Simulation summary

ZB indium(III) arsenide, Mo_In defect, charge state +1, 2 unpaired electrons, free-carrier scattering neglected, defect concentration 1 × 10²⁰ cm⁻³ / HSE06 (partly with r²SCAN force constants) + T-matrix and Boltzmann transport (remark: the same calculation in r2SCAN missed its lab check on dopants that give free carriers; the defect's scattering is probably a little low; leaves out scattering by the defect's spin or reorientation) / mean phonon-defect scattering rate τ⁻¹ at 0.5 THz from the force-constant perturbation V_K alone 0.030 ns⁻¹ / mean phonon-defect scattering rate τ⁻¹ at 1 THz from the force-constant perturbation V_K alone 1.1 ns⁻¹ / mean phonon-defect scattering rate τ⁻¹ at 1.5 THz from the force-constant perturbation V_K alone 13 ns⁻¹ / mean phonon-defect scattering rate τ⁻¹ at 2 THz from the force-constant perturbation V_K alone 40 ns⁻¹
indium gallium zinc oxide in R3m, no. 160, Ce_Ga defect, ordered host, 1×10²⁰ defects per cm³ in charge state +1, excluding free-carrier scattering / HSE06 (partly with r²SCAN force constants) + T-matrix and Boltzmann transport (remark: the same calculation in r2SCAN missed its lab check on dopants that give free carriers; the defect's scattering is probably a little low; the real, disordered material conducts heat much less well) / mean phonon-defect scattering rate τ⁻¹ at 0.5 THz from the force-constant perturbation V_K alone 0.010 ns⁻¹ / mean phonon-defect scattering rate τ⁻¹ at 1 THz from the force-constant perturbation V_K alone 0.16 ns⁻¹ / mean phonon-defect scattering rate τ⁻¹ at 1.5 THz from the force-constant perturbation V_K alone 0.95 ns⁻¹ / mean phonon-defect scattering rate τ⁻¹ at 2 THz from the force-constant perturbation V_K alone 6.4 ns⁻¹ / mean phonon-defect scattering rate τ⁻¹ at 3 THz from the force-constant perturbation V_K alone 56 ns⁻¹ / mean phonon-defect scattering rate τ⁻¹ at 4 THz from the force-constant perturbation V_K alone 49 ns⁻¹
rock-salt magnesia, Re_Mg defect, 1E20 defects/cc, defect charge -1, free-carrier scattering off / r²SCAN + T-matrix and Boltzmann transport (remark: this method missed its lab check on dopants that give free carriers; the defect's scattering is probably a little low) / mean phonon-defect scattering rate τ⁻¹ at 2 THz from the force-constant perturbation V_K alone 1.1 ns⁻¹ / mean phonon-defect scattering rate τ⁻¹ at 3 THz from the force-constant perturbation V_K alone 6.4 ns⁻¹ / mean phonon-defect scattering rate τ⁻¹ at 4 THz from the force-constant perturbation V_K alone 26 ns⁻¹ / mean phonon-defect scattering rate τ⁻¹ at 6 THz from the force-constant perturbation V_K alone 140 ns⁻¹ / mean phonon-defect scattering rate τ⁻¹ at 8 THz from the force-constant perturbation V_K alone 120 ns⁻¹ / mean phonon-defect scattering rate τ⁻¹ at 12 THz from the force-constant perturbation V_K alone 150 ns⁻¹
cubic aluminum arsenide, Ge_As defect, charge state +1, 2 unpaired electrons, free-carrier scattering neglected, defect concentration 1 × 10²⁰ cm⁻³ / PBEsol (partly with r²SCAN force constants) + T-matrix and Boltzmann transport (remark: the same calculation in r2SCAN missed its lab check on dopants that give free carriers; the defect's scattering is probably a little low; leaves out scattering by the defect's spin or reorientation; rough, as its electronic state depends on the k-points; sensitive to a small gap between the defect's levels) / mean phonon-defect scattering rate τ⁻¹ at 0.5 THz from the force-constant perturbation V_K alone 0.074 ns⁻¹ / mean phonon-defect scattering rate τ⁻¹ at 1 THz from the force-constant perturbation V_K alone 1.5 ns⁻¹ / mean phonon-defect scattering rate τ⁻¹ at 1.5 THz from the force-constant perturbation V_K alone 11 ns⁻¹ / mean phonon-defect scattering rate τ⁻¹ at 2 THz from the force-constant perturbation V_K alone 67 ns⁻¹ / mean phonon-defect scattering rate τ⁻¹ at 3 THz from the force-constant perturbation V_K alone 74 ns⁻¹ / mean phonon-defect scattering rate τ⁻¹ at 4 THz from the force-constant perturbation V_K alone 71 ns⁻¹
wurtzite AlN in P63mc, Ce on Al's site, neutral, 1 unpaired electron, 1e20 defects/cm³ / PBEsol (partly with r²SCAN force constants) + T-matrix and Boltzmann transport (remark: the same calculation in r2SCAN missed its lab check; leaves out scattering by the defect's spin or reorientation; sensitive to a small gap between the defect's levels) / mean phonon-defect scattering rate τ⁻¹ at 2 THz from the force-constant perturbation V_K alone 1.2 ns⁻¹ / mean phonon-defect scattering rate τ⁻¹ at 3 THz from the force-constant perturbation V_K alone 8.3 ns⁻¹ / mean phonon-defect scattering rate τ⁻¹ at 4 THz from the force-constant perturbation V_K alone 50 ns⁻¹ / mean phonon-defect scattering rate τ⁻¹ at 6 THz from the force-constant perturbation V_K alone 170 ns⁻¹ / mean phonon-defect scattering rate τ⁻¹ at 8 THz from the force-constant perturbation V_K alone 98 ns⁻¹ / mean phonon-defect scattering rate τ⁻¹ at 12 THz from the force-constant perturbation V_K alone 36 ns⁻¹
cubic boron arsenide, Mo_i defect, neutral point defects, number density 1·10²⁰ cm⁻³ / HSE06 (partly with r²SCAN force constants) + T-matrix and Boltzmann transport (remark: the same calculation in r2SCAN missed its lab check; from a small supercell, whose images affect the defect strongly) / mean phonon-defect scattering rate τ⁻¹ at 1.5 THz from the force-constant perturbation V_K alone 1.8 ns⁻¹ / mean phonon-defect scattering rate τ⁻¹ at 2 THz from the force-constant perturbation V_K alone 8.7 ns⁻¹ / mean phonon-defect scattering rate τ⁻¹ at 3 THz from the force-constant perturbation V_K alone 260 ns⁻¹ / mean phonon-defect scattering rate τ⁻¹ at 4 THz from the force-constant perturbation V_K alone 180 ns⁻¹ / mean phonon-defect scattering rate τ⁻¹ at 6 THz from the force-constant perturbation V_K alone 130 ns⁻¹ / mean phonon-defect scattering rate τ⁻¹ at 8 THz from the force-constant perturbation V_K alone 130 ns⁻¹
diamond (carbon), Re_C defect, charge state +1, 2 unpaired electrons, free-carrier scattering neglected, defect concentration 1 × 10²⁰ cm⁻³ / r²SCAN + T-matrix and Boltzmann transport (remark: this method missed its lab check on dopants that give free carriers; leaves out scattering by the defect's spin or reorientation) / mean phonon-defect scattering rate τ⁻¹ at 4 THz from the force-constant perturbation V_K alone 0.55 ns⁻¹ / mean phonon-defect scattering rate τ⁻¹ at 6 THz from the force-constant perturbation V_K alone 3.0 ns⁻¹ / mean phonon-defect scattering rate τ⁻¹ at 8 THz from the force-constant perturbation V_K alone 11 ns⁻¹ / mean phonon-defect scattering rate τ⁻¹ at 12 THz from the force-constant perturbation V_K alone 150 ns⁻¹ / mean phonon-defect scattering rate τ⁻¹ at 16 THz from the force-constant perturbation V_K alone 210 ns⁻¹ / mean phonon-defect scattering rate τ⁻¹ at 24 THz from the force-constant perturbation V_K alone 120 ns⁻¹
3C-silicon carbide, Mn_i defect, charge state +2, 5 unpaired electrons, free-carrier scattering neglected, defect concentration 1 × 10²⁰ cm⁻³ / PBEsol (partly with r²SCAN force constants) + T-matrix and Boltzmann transport (remark: the same calculation in r2SCAN missed its lab check on dopants that give free carriers; the defect's scattering is probably a little low; leaves out scattering by the defect's spin or reorientation) / mean phonon-defect scattering rate τ⁻¹ at 2 THz from the force-constant perturbation V_K alone 0.079 ns⁻¹ / mean phonon-defect scattering rate τ⁻¹ at 3 THz from the force-constant perturbation V_K alone 0.47 ns⁻¹ / mean phonon-defect scattering rate τ⁻¹ at 4 THz from the force-constant perturbation V_K alone 1.7 ns⁻¹ / mean phonon-defect scattering rate τ⁻¹ at 6 THz from the force-constant perturbation V_K alone 11 ns⁻¹ / mean phonon-defect scattering rate τ⁻¹ at 8 THz from the force-constant perturbation V_K alone 73 ns⁻¹ / mean phonon-defect scattering rate τ⁻¹ at 12 THz from the force-constant perturbation V_K alone 160 ns⁻¹